Computed values

SnCu (R-3m, No. 166); PBEsol; theoretical band gap 0.00 eV
h-BN (P63/mmc, No. 194), ε_biax = -1% in the (0001) plane; LDA (VWN); theoretical band gap 3.44 eV [experimental value: unstrained BN (hexagonal, P63/mmc): band gap = 6.0 eV (direct)]
PbSrHf2O6 (Fm-3m, No. 225); PBE; theoretical band gap 3.17 eV
ZrOS (P213); PBE; theoretical band gap 2.45 eV